Task: estimate the r²SCAN+rVV10 result for monoclinic bismuth gold molybdenum oxide BiAuMo2O8 (C2/m).
Answer: mean electron effective mass 2.82 electron masses

Q: What does r²SCAN+rVV10 give for monoclinic Ag2Al2SeS3 (C2)?
A: The mean electron effective mass is 0.23 electron masses.

Task: estimate the r²SCAN+rVV10 result for monoclinic Rb2W(O2)4 (P21/c).
Answer: mean electron effective mass 16.17 electron masses

Task: estimate the DFT-r2SCAN result for rhombohedral thallium terbium selenide TlTbSe2 (R-3m).
Answer: mean electron effective mass 0.72 electron masses